Calculated properties

| compound | system | method | remark | result |
|---|---|---|---|---|
| OH⁻ attack on a SiF₃-NHCH₃ cluster representing SiCN with Si–N bond rupture in aqueous medium | 3 added explicit waters, c(etchant) = 1 mol/L, along the associative path | ωB97M-V/C-PCM//B3LYP-D4 | this method missed its lab check; ωB97M-V's Si-N barriers are far below those from measured etch rates | Gibbs energy barrier at 25 °C (largest rise from the reactants or any minimum reached first) 42.8 kJ/mol; log10 of the Eyring rate per bond in s⁻¹ (25 °C, 1 mol/L of etchant) 5.3 |
| 2H-WSe2 (P63/mmc) with C on 2.08% of the Se sites (6.7×10²⁰ cm⁻³) | bulk layered crystal, periodic array of neutral dopants, at the undoped r2SCAN+rVV10 lattice, site symmetry 3m | r²SCAN+rVV10 | not checked against measurements | mean nearest-neighbor distance of C 2.027 Å; displacement of C from the lattice site 0.83 Å; mean nearest-neighbor distance of the replaced atom in the undoped host 2.533 Å |
| gaseous Co(CH3)Cp | - | ωB97X-D3(BJ) | - | dipole moment 1.37 D |
| an O vacancy near the interface of orthorhombic HfO2(100) on amorphous SiO2 | 3.0 Å into the orthorhombic HfO2 from interface 2, at a site bonded to 4 Hf | HISS | one site in one model; shallow levels aren't counted; the defect moves or rebonds away from this site; a nearby site is lower; a lower state of another sort isn't counted | stable charge with the Fermi level at the VBM of orthorhombic HfO2 2 e; stable charge with the Fermi level at the CBM of orthorhombic HfO2 -2 e |
| layered hexagonal (held flat) GaN with Mg on 25% of the cation sites and Mo on 8.33% of the cation sites | stress-free, one quasi-random Ga32Mg12Mo4N48 cell | r²SCAN+rVV10 | not checked against measurements; an electronic state is unsure; a structure has almost no gap, so the k-mesh may be too coarse | energy relative to the wurtzite phase 255.0 meV per formula unit |
| hexagonal cadmium sulfide | substitutional bromine on the sulfur site | r²SCAN+rVV10 | - | Bader charge of the Br atom (defect charge +1) -0.57 e |
| amorphous indium zinc oxide with an atomic In:Zn ratio of 1:1 | O atom (bonded to 3 In; 2.93 Å from the defect) at interstitial H (charge +1; as a hydroxyl; nearest metals Zn at 2.5 Å, In at 2.6 Å, In at 2.6 Å, In at 2.7 Å and In at 3.1 Å) | LAK on r²SCAN geometries | such values missed their lab check; a learned potential made the glass; includes a lasting rearrangement of the glass | quadrupole coupling C_Q of ¹⁷O 4.97 MHz |
| thermal ALD of Cu on Cu(111) from Cu(P(CH3)3)Cp, then chd | doses: 10 Pa for 2 s then 100 Pa for 10 s, with 5 s purges, chd: 1,3-cyclohexadiene | a mean-field microkinetic model on r²SCAN+rVV10//rev-vdW-DF2 (worse than guessing on published processes) | this model missed its lab check; the precursor already loosens a ligand as it lands; the model has no sink for the precursor's carbon, so any that stays limits growth; no growth of Cu; that may be false, as this functional puts deposition too far uphill | net Cu growth per cycle (100 °C) 0.00 atoms/nm² |
| one excess Ir atom in hydrogenated a-SiCN at 21 at.% H | q = -1, ensemble mean over amorphous models, lowest-energy site in each | r2SCAN | this method missed its lab check; the glass is a bond-switching model; the guest binds to a flaw of the glass in some cells | distance from Ir to its nearest atom 1.85 Å |
| Ga dangling bond with As, As, O back bonds plus an extra Br, near the interface of Al₂O₃ and cation-terminated In₀.₅Ga₀.₅As(001) | d = 0.4 Å into In₀.₅Ga₀.₅As, measured from interface 1 (Al₂O₃ on the upper, cation-terminated (001) face of In₀.₅Ga₀.₅As) | HSE06 | one site in one model | net spin moment (charge state 0) 0.00 μB; length of the Br atom's shortest bond, to Ga (charge state 0) 2.430 Å; intrinsic atomic orbital (IAO) charge of the Br atom (charge state 0) -0.15 e |
| reaction Ir(C2H4)2(acac)(g) + 14 HCOOH(g) → Ir(s) + 23 CO(g) + 29/2 H2(g) + 7 H2O(g) | acac: acetylacetonate | rev-vdW-DF2 | this method missed its lab check, putting depositions too far uphill | electronic reaction energy 25.22 eV; reaction free energy with each gas at 1 bar (200 °C) 1.19 eV; reaction free energy with each gas at 1 bar (300 °C) -2.93 eV; reaction free energy with each gas at 1 bar (400 °C) -7.07 eV |
| pristine Co(0001) | Si atom (bonded to 2 H and 2 I) of intact adsorbed SiH2I2, adsorbed at a surface density of 1.19 × 10¹⁴ per cm² | r²SCAN on r²SCAN+rVV10 geometries | at best metastable, as a reacted form is lower | Bader charge of Si (ground state) 1.99 e; Bader charge of Si (with the core hole, counting its charge) 0.71 e; adsorbate's gain of Bader electrons with the core hole (which overstates the charge transfer) 1.10 |